First-principles data

Compound  Symmetry  Functional  Result
CuAu-type NiPt  -  GGA-PBEsol  lowest Γ-point phonon frequency excluding acoustic modes (imaginary reported as negative) 184.1 cm⁻¹
SrRu2BGe2  P4/mmm  PET-OMAD-S (machine-learned potential)  bulk modulus B 126 GPa
NbZn2Ga  P4/mmm  PET-OMat-S (machine-learned potential)  lowest Γ-point phonon frequency excluding acoustic modes (imaginary reported as negative) 138.7 cm⁻¹
TaNb2C3  P-6m2  GGA-PBEsol  lowest Γ-point phonon frequency excluding acoustic modes (imaginary reported as negative) 40.20 cm⁻¹